DFT results

polar orthorhombic (Pca21) ZrO2 with Nd on 6.25% of the cation sites and compensating vacancies on 1.56% of the O sites, (111) film at +2% biaxial strain, one quasi-random Zr30Nd2O63 cell, uniform polarization reversal through the tetragonal structure; LDA (remark: not checked against measurements; probably an upper bound; the tetragonal structure is distorted); ΔE_sw (switching barrier): 24.9 meV per formula unit
polar orthorhombic (Pca21) Hf0.5Zr0.5O2 with Mg on 3.12% of the cation sites and Ta on 6.25% of the cation sites, stress-free, one quasi-random Zr15Hf14Ta2MgO64 cell, uniform polarization reversal with oxygen crossing the cation planes, through Pbcm; r²SCAN (remark: not checked against measurements); ΔE_sw (switching barrier): 156.9 meV per formula unit; energy difference between the reversed and initial states at fixed dopant positions: -1.5 meV per formula unit; c-axis spontaneous polarization, half the polarization change on switching: 69.5 μC/cm2
polar orthorhombic (Pca21) HfO2 with Ba on 6.25% of the cation sites and W on 6.25% of the cation sites, stress-free, one quasi-random Hf28Ba2W2O64 cell, uniform polarization reversal through the tetragonal structure; HSE06 on r2SCAN+rVV10 geometries (remark: not checked against measurements); ΔE_sw (switching barrier): 15.5 meV per formula unit
polar orthorhombic (Pca21) ZrO2 with La on 6.25% of the cation sites and Nb on 6.25% of the cation sites, (001) film at +2% biaxial strain, one quasi-random Zr28La2Nb2O64 cell, uniform polarization reversal through the tetragonal structure; HSE06 on r2SCAN+rVV10 geometries (remark: not checked against measurements; the path passes a structure below both polar states; the tetragonal structure is no minimum here, so the path may pass by others); ΔE_sw (switching barrier): 12.9 meV per formula unit
wz-Al0.75Sc0.25N with O impurities on 6.25% of anion lattice sites, compensated by vacancies on 2.08% of cation lattice sites, (0001) film at +3% biaxial strain, one quasi-random Al35Sc12N45O3 cell, lowest unconstrained path found for polarization reversal in 48 formula units; LDA (remark: not checked against measurements); ΔE_sw (switching barrier): 46.7 meV per formula unit
Y-doped wurtzite AlN with Y on 16.7% of cation sites, confined to alternate (0001) planes, stress-free, Al40Y8N48 cell, lowest unconstrained path found for polarization reversal in 48 formula units; PBEsol (remark: not checked against measurements); ΔE_sw (switching barrier): 70.5 meV per formula unit
wurtzite Al0.75Sc0.25N doped with Zr (6.25% of cation sites), charge-compensated by cation vacancies (2.08% of cation sites), (0001) film at -3% biaxial strain, one quasi-random Al32Sc12Zr3N48 cell, lowest unconstrained path found for polarization reversal in 48 formula units; PBEsol (remark: not checked against measurements); ΔE_sw (switching barrier): 72.4 meV per formula unit
wurtzite AlN with Sr on 8.33% of the cation sites and Zr on 8.33% of the cation sites, stress-free, one quasi-random Al40Sr4Zr4N48 cell, uniform polarization reversal through the layered hexagonal structure; PBEsol (remark: not checked against measurements); ΔE_sw (switching barrier): 216.3 meV per formula unit; energy difference between the reversed and initial states at fixed dopant positions: 23.6 meV per formula unit; c-axis spontaneous polarization, half the polarization change on switching: 122.1 μC/cm2
polar o-ZrO2 with 6.25% of the cations replaced by Er and 1.56% of the O sites left vacant as compensation, (111) film at -2% biaxial strain, one quasi-random Zr30Er2O63 cell, uniform polarization reversal with oxygen crossing the cation planes, through Pbcm; LDA (remark: not checked against measurements); ΔE_sw (switching barrier): 121.4 meV per formula unit; energy difference between the reversed and initial states at fixed dopant positions: 6.7 meV per formula unit; c-axis spontaneous polarization, half the polarization change on switching: 66.7 μC/cm2
polar orthorhombic (Pca21) HfO2 with Lu on 6.25% of the cation sites and compensating vacancies on 1.56% of the O sites, (001) film at 0% biaxial strain, one quasi-random Hf30Lu2O63 cell, uniform polarization reversal with oxygen crossing the cation planes, through Pbcm; LDA (remark: not checked against measurements); ΔE_sw (switching barrier): 169.3 meV per formula unit; energy difference between the reversed and initial states at fixed dopant positions: 2.3 meV per formula unit; c-axis spontaneous polarization, half the polarization change on switching: 66.9 μC/cm2
vacancy-compensated, anion-doped Pca2₁ ZrO2 with N on 3.12% of anion sites and 1.56% of O sites empty, (001) film at 0% biaxial strain, Zr32O61N2 cell, lowest unconstrained path found for polarization reversal in 32 formula units; PBEsol (remark: not checked against measurements; its saddle is one of uniform reversal); ΔE_sw (switching barrier): 32.9 meV per formula unit
polar orthorhombic (Pca21) HfO2 with Al on 6.25% of the cation sites and Mo on 3.12% of the cation sites, stress-free, one quasi-random Hf29Al2MoO64 cell, uniform polarization reversal with oxygen crossing the cation planes, through Pbcm; r2SCAN+rVV10 (remark: not checked against measurements); ΔE_sw (switching barrier): 159.7 meV per formula unit; energy difference between the reversed and initial states at fixed dopant positions: 10.6 meV per formula unit; c-axis spontaneous polarization, half the polarization change on switching: 76.9 μC/cm2
wurtzite Al0.67Sc0.33N with Mg on 4.17% of the cation sites and Hf on 4.17% of the cation sites, stress-free, one quasi-random Al28Sc16Hf2Mg2N48 cell, uniform polarization reversal through the layered hexagonal structure; r2SCAN+rVV10 (remark: not checked against measurements; probably an upper bound); ΔE_sw (switching barrier): 52.9 meV per formula unit
vacancy-compensated, anion-doped Pca2₁ HfO2 with N on 3.12% of anion sites and 1.56% of O sites empty, (111) film at 0% biaxial strain, Hf32O61N2 cell, uniform polarization reversal with oxygen crossing the cation planes, through Pbcm; HSE06 on r2SCAN+rVV10 geometries (remark: not checked against measurements); ΔE_sw (switching barrier): 208.6 meV per formula unit
polar orthorhombic (Pca21) ZrO2 with Ba on 3.12% of the cation sites and Mo on 3.12% of the cation sites, stress-free, one quasi-random Zr30BaMoO64 cell, lowest unconstrained path found for polarization reversal in 32 formula units; PBEsol (remark: not checked against measurements); ΔE_sw (switching barrier): 13.8 meV per formula unit
ZrO2, polar orthorhombic phase (Pca21), (011) film at +2% biaxial strain, uniform polarization reversal through the tetragonal structure; PBEsol (remark: not checked against measurements); ΔE_sw (switching barrier): 45.4 meV per formula unit; c-axis spontaneous polarization, half the polarization change on switching: 48.8 μC/cm2